- LiSr₂RuO₆ (Fm3̄m, no. 225), neutral antisite Li on the Ru sublattice, 40-atom cell, from the pure elements: optB88-vdW (remark: doubtful: it includes the strain energy of another functional's geometry) formation energy 6.98 eV
- AcCN2F (P21/m): SevenNet-0 (machine-learned potential) lowest optical phonon at the zone centre (negative if imaginary) 66.50 cm⁻¹
- Mg4Ag4BiSb3 (I4mm): HSE06 (remark: doubtful: it includes the strain energy of another functional's geometry) formation energy -0.25 eV per atom
- La2AlSi (Amm2), neutral La vacancy (next to 3 Al and 4 Si), 48-atom cell, from the pure elements: r²SCAN+SOC formation energy 2.97 eV
- hafnium diantimonide(1 0 1) surface (I4/mcm, no. 140), 9.0 Å film: optB88-vdW density of states within about 0.2 eV of the Fermi level 0.398 states/eV per atom
- NbW3 (Fm-3m), (110) surface, 9.0 Å film: HSE12s+SOC density of states within about 0.2 eV of the Fermi level 0.506 states/eV per atom
- Nb₁₂BiSb₃ (Fm3̄, no. 202): PET-MAD-S 1.6 (machine-learned potential) formation energy -0.28 eV per atom
- Ti6VSb2 (P-62m), Sn substituting for Sb, 1 in 6: r²SCAN+rVV10 substitution energy 0.58 eV